Calculated properties

We ran PBE+U on NaFeHf2F11 (space group C2/m) and found that its formation energy is -3.76 eV/atom.

When HfW2TaSi4 (space group Pm) is calculated with DFT (LDA) (remark: doubtful: it includes the strain energy of another functional's geometry), the formation energy is -0.34 eV/atom.